Calculated properties

formula	space group	case	theory	remark	minimum stable charge state [e]
Si2ON2	Cmc21	Ce on Si's site	DD-RSH-CAM	not checked against measurements	-3
2H-MoSe2	P63/mmc	interstitial As	HSE06 hybrid DFT	a lower state may be missing; a further charge may be stable; this method missed its lab check	-1
m-HfO2	-	point defect Co_i	r²SCAN with HSE06 band edges	a lower state may be missing; a further charge may be stable	-1
zinc-blende GaSb	F-43m	F on Sb's site	HSE06 hybrid DFT	-	-2
zinc-blende BN	-	point defect Co_B	DD-RSH-CAM	this method missed its lab check	-1
2H-MoS2	P63/mmc	Mg on Mo's site	HSE06 hybrid DFT	a charge may not be stable; the carriers may be the host's own; a further charge may be stable	-2
quartz (SiO2)	P3_221	point defect Y_Si	DD-RSH-CAM	a further charge may be stable; this method missed its lab check	-1
ScAl7N8	Cm	point defect As_i, ordered alloy	r²SCAN with HSE06 band edges	a lower state may be missing; the guest may have taken a host atom's site	-3
β-SiC	-	point defect Ni_i	r²SCAN with HSE06 band edges	a lower state may be missing; a further charge may be stable	0.00
zinc-blende ZnSe	F-43m	Sn on Se's site	r²SCAN with HSE06 band edges	a further charge may be stable; a charge may not be stable	-2
monoclinic Ga2O3	-	point defect F_i	DD-RSH-CAM	a lower state may be missing; this method missed its lab check	-1
zinc-blende AlAs	F-43m	H on As's site	r²SCAN with HSE06 band edges	a charge may not be stable; a further charge may be stable	-2
In3AlAs4	P-43m	Cr on In's site, an ordered alloy	HSE06 hybrid DFT	this method missed its lab check	-1
ZnTe	-	point defect As_Zn	r²SCAN+rVV10 with HSE06 band edges	a charge may not be stable; a further charge may be stable	-3
cristobalite-like GeSe2	I-42d	Ti on Ge's site	DD-RSH-CAM	a charge may not be stable; a further charge may be stable; this method missed its lab check	-2
InAl7N8	Cm	point defect Cr_Al, alloy with ordered site occupancy, 4b crystallographic site with 4 adjacent nitrogen atoms, 1.89 Å away on average	r²SCAN with HSE06 band edges	this method missed its lab check	-1